Q: What does PBE0-D3(BJ)//ωB97X-D3(BJ) give for gaseous NiO (name: nickel monoxide) (remark: not checked against measurements; a ground state's spin is unsure)?
A: The EA (adiabatic) is 1.46 eV and the anion vertical electron detachment energy (VEDE) is 1.52 eV.

Q: What does PBE0-D3(BJ)//ωB97X-D3(BJ) give for gaseous CuCp(NH3) (name: ammine(cyclopentadienyl)copper) (remark: not checked against measurements; more diffuse functions might bind the anion more)?
A: The EA (adiabatic) is 0.25 eV and the anion vertical electron detachment energy (VEDE) is 0.26 eV.

Q: What does B2GP-PLYP-D3(BJ)//ωB97X-D3(BJ) give for gaseous StBu (name: tert-butanethiyl radical)?
A: The EA (adiabatic) is 1.97 eV.

Task: estimate the B2GP-PLYP-D3(BJ)//ωB97X-D3(BJ) result for gaseous Rh(C4H6) (name: (butadiene)rhodium) (remark: not checked against measurements; a ground state's spin is unsure).
Answer: EA (adiabatic) 0.81 eV and anion vertical electron detachment energy (VEDE) 0.95 eV

Task: estimate the ωB97M-V//ωB97X-D3(BJ) result for gaseous ScCp2 (name: bis(cyclopentadienyl)scandium) (remark: not checked against measurements; a ground state's spin is unsure; more diffuse functions might bind the anion more; the ion is at best metastable).
Answer: EA (adiabatic) -0.15 eV and anion vertical electron detachment energy (VEDE) 0.00 eV

Q: What does PBE0-D3(BJ)//ωB97X-D3(BJ) give for gaseous MoI (name: molybdenum monoiodide) (remark: not checked against measurements)?
A: The EA (adiabatic) is 1.40 eV.

Q: What does PBE0-D3(BJ)//ωB97X-D3(BJ) give for gaseous MoCl (name: molybdenum monochloride) (remark: not checked against measurements; a ground state's spin is unsure)?
A: The EA (adiabatic) is 1.14 eV and the anion vertical electron detachment energy (VEDE) is 1.35 eV.

Task: estimate the ωB97M-V//ωB97X-D3(BJ) result for gaseous N(OH) (name: hydroxonitrogen) (remark: not checked against measurements; more diffuse functions might bind the anion more; the ion is at best metastable).
Answer: EA (adiabatic) -0.17 eV and anion vertical electron detachment energy (VEDE) 0.06 eV

Q: What does ωB97M-V//ωB97X-D3(BJ) give for gaseous PMe(iPr) (name: isopropyl(methyl)phosphorus) (remark: not checked against measurements)?
A: The EA (adiabatic) is 0.78 eV.

Task: estimate the CCSD(T)//ωB97X-D3(BJ) result for gaseous WOF (name: fluorooxotungsten) (remark: not checked against measurements; a ground state's spin is unsure).
Answer: EA (adiabatic) 1.84 eV and anion vertical electron detachment energy (VEDE) 1.93 eV

Task: estimate the B2GP-PLYP-D3(BJ)//ωB97X-D3(BJ) result for gaseous SiH2(CF3) (name: dihydrido(trifluoromethyl)silicon).
Answer: EA (adiabatic) 2.11 eV

Task: estimate the PBE0-D3(BJ)//ωB97X-D3(BJ) result for gaseous InF3(CO) (name: carbonyltrifluoroindium) (remark: not checked against measurements; the ion is at best metastable).
Answer: EA (adiabatic) 2.17 eV and anion vertical electron detachment energy (VEDE) 3.34 eV

Q: What does CCSD(T)//ωB97X-D3(BJ) give for gaseous BH2 (name: boron dihydride) (remark: not checked against measurements; a ground state's spin is unsure)?
A: The EA (adiabatic) is 0.26 eV and the anion vertical electron detachment energy (VEDE) is 0.25 eV.

Q: What does B2GP-PLYP-D3(BJ)//ωB97X-D3(BJ) give for gaseous SnHEt3 (name: triethylhydridotin) (remark: not checked against measurements; the ion is at best metastable)?
A: The EA (adiabatic) is -0.73 eV and the anion vertical electron detachment energy (VEDE) is 0.68 eV.

Task: estimate the ωB97M-V//ωB97X-D3(BJ) result for gaseous InMe2(OMe2) (name: (dimethyl ether)dimethylindium) (remark: not checked against measurements).
Answer: adiabatic electron affinity (AEA) with the anion as a loose complex of fragments 1.01 eV

Task: estimate the ωB97M-V//ωB97X-D3(BJ) result for gaseous PhOMe (name: anisole) (remark: not checked against measurements; the ion is at best metastable).
Answer: adiabatic electron affinity (AEA) with the anion as a loose complex of fragments -0.43 eV and anion VDE (anion is a weakly bound complex of fragments) 2.42 eV